DFT results

At the r2SCAN+U level, MgV2O4 (space group I41/a) shows an electron mass m* in the basal (ab) plane of 13 m₀ and a conduction-band effective mass along c of 9.6 m₀.